rock-salt HfC, uniaxial strain ∥ [001]: -2%
functional: GGA-PBE
density of states within about 0.2 eV of the Fermi level: 0.140 states/eV per atom
energy relative to the unstrained cell: 8.331 meV/atom
uniaxial stress, positive in tension: -10.54 GPa

RuTiSr2O6 in #87
functional: r²SCAN+rVV10
calculated band gap: 0.00 eV

AlGaSb2 in #160
functional: PET-OMAD-S+D3(BJ) (machine-learned potential)
shear modulus (Hill average): 27.88 GPa
Young's modulus (Hill average): 71.49 GPa
elastic constant C11: 97.68 GPa
elastic constant C12: 36.13 GPa
elastic constant C13: 29.90 GPa
elastic constant C33: 104.7 GPa

InAgO in P4222
functional: MACE-MPA-0 (machine-learned potential)
formation energy: -0.37 eV/atom

LaH2F in #191
functional: GGA-PBEsol
calculated smallest direct gap: 2.323 eV

NbPb2BiO6 in #38
functional: HSE06@PBE
calculated smallest direct gap: 2.755 eV

ZnSiSb2 in #156, uniaxial strain ∥ [0001]: +1.2%
functional: GGA-PBE
lattice constant a: 4.308 Å
lattice constant c: 7.178 Å
density: 4.849 g/cm³
mean distance to the nearest neighbour: 2.621 Å
shortest distance from Si to its first shell of neighbours: 2.592 Å
longest distance from Si to its first shell of neighbours: 2.721 Å

MnNa3K6Sb4 in #194
functional: GGA-PBE
net magnetic moment: 0.00 μB/atom